According to ωB97M-V/SMD//B3LYP-D4 with no outer waters, the aqueous [Ce(C2O4)(H2O)6]²⁺ ion (square antiprismatic, singlet, ligand bound by 2 carboxyl O; ligand, in any protonation state: oxalate) has a lowest Wiberg bond order from Ce to the ligand's carboxyl O of 0.77, a highest Wiberg bond order from Ce to the ligand's carboxyl O of 0.78, a lowest Wiberg bond order from Ce to water of 0.40 and a highest Wiberg bond order from Ce to water of 0.43.
At the ωB97M-V/SMD//B3LYP-D4 with no outer waters level, [Ce(C2H5NO2)(OH)(H2O)5]³⁺(aq) (distorted dodecahedral, singlet, ligand bound by 2 carboxyl O, protonated at amine N; ligand, in any protonation state: glycinate) shows a lowest Wiberg bond order from Ce to the ligand's carboxyl O of 0.40, a highest Wiberg bond order from Ce to the ligand's carboxyl O of 0.44, a Wiberg bond order from Ce to hydroxide of 1.39, a lowest Wiberg bond order from Ce to water of 0.37 and a highest Wiberg bond order from Ce to water of 0.40.